Computed values

Compound  Symmetry  Functional  Incompressibility [GPa]
BeFe2Si  I4/mmm  r2SCAN  144